{"formula": "chalcopyrite NaPN2", "sg": "I-42d", "case": "-2.4% biaxial strain in the (001) plane, other dimensions held", "xc": "PET-OMAD-S (machine-learned potential)", "ΔE vs. the undeformed cell [meV per atom]": 13.86, "⟨σ_∥⟩ (tension positive) [GPa]": -8.917}
{"formula": "H4Pb2CuO4Cl2", "sg": "P4mm", "case": "+2% (001) biaxial strain, out-of-plane dimension fixed", "xc": "CHGNet 0.3.0 (machine-learned potential)", "ΔE vs. the undeformed cell [meV per atom]": 2.532, "⟨σ_∥⟩ (tension positive) [GPa]": 1.193}